Computed values

[HSE06] ordered Sn0.75Si0.25 in P-4m2 (remark: doubtful: it includes the strain energy of another functional's geometry): enthalpy of mixing ΔH_mix with respect to pure Fd-3m silicon and Fd-3m tin = 111.5 meV atom⁻¹
[r2SCAN] AlSc2Ga2N5 in R3m, under 9 GPa pressure: ΔV/V0 = -3.533 %
[optB86b-vdW] Hf3SSe2Te3 in P3m1, -4.5% (0001) biaxial strain: density of states within about 0.2 eV of the Fermi energy = 0.277 states/eV per atom
[HSE06] IrN2 in P21/c, +1.2% (010) biaxial strain (remark: without LO-TO splitting): ω_max(Γ) = 939 cm-1
[PET-MAD-S 1.6 (machine-learned potential)] SnPd2Mg4Ge in P-6m2: volume per atom = 19 A^3/atom
[r2SCAN] In2Cu2Co2TiZr in P-4m2, +0.8% (110) biaxial strain: volume per atom = 15 A^3/atom
[WC] V3NbRu2 in P4/mmm: density of states within about 0.2 eV of the Fermi energy = 1.160 states/eV per atom
[HSE06] Ag2Hf2ScY in P-1: volume per atom = 22 A^3/atom
[PBEsol] Al2InScN4 in P2/m: volume per atom = 10 A^3/atom
[r²SCAN+rVV10] Al5NbTi2 in Pmm2: formation energy from the elements = -0.4 eV atom⁻¹
[LDA] Zr3TiO in Pm-3m: volume per atom = 17 A^3/atom
[r2SCAN] KLiCdSe2 in I-4m2, on the lattice of KLiMgSe2: calculated bandgap = 2.0 eV